1. chalcopyrite lithium gallium ditelluride: HSE06 calculated smallest direct gap 2.57 eV; vs experiment: band gap = 2.31 eV (chalcopyrite)
2. spinel zinc indate: HSE06 calculated smallest direct gap 2.97 eV
3. Ba3Al2O5F2 in I4/mmm: HSE06 calculated smallest direct gap 5.49 eV
4. SrLa3MgAlO8 in Amm2: HSE06 calculated smallest direct gap 4.26 eV
5. Ba5Sb2O2 in P4/mmm: HSE06 calculated smallest direct gap 0.87 eV
6. Be2Ge2As3P in C2: HSE06 calculated smallest direct gap 1.71 eV
7. Sr2CoN2 in I4/mmm: r2SCAN calculated smallest direct gap 0.78 eV, calculated Eg (with SOC) 0.69 eV
8. In2GeSe4 in C2/c: HSE06 calculated smallest direct gap 0.46 eV, calculated Eg (with SOC) 0.16 eV
9. Bi2Ge3Se6 in R-3m: HSE06 calculated smallest direct gap 0.54 eV, calculated Eg (with SOC) 0.15 eV
10. Sr3Bi2O6 in I4/mmm: HSE06 calculated smallest direct gap 1.56 eV
11. larnite (calcium orthosilicate): HSE06 calculated smallest direct gap 6.64 eV
12. Cu2TcI6 in P21/c: HSE06 calculated smallest direct gap 1.55 eV
13. Ca3ZrSi2O9 in P21/c: HSE06 calculated smallest direct gap 6.46 eV, calculated Eg (with SOC) 6.33 eV
14. pyrochlore calcium pyrotantalate: HSE06 calculated smallest direct gap 3.79 eV
15. BeIn2S4 in I-42m: HSE06 calculated smallest direct gap 2.75 eV
16. disodium sulfide in Pnma: HSE06 calculated smallest direct gap 3.28 eV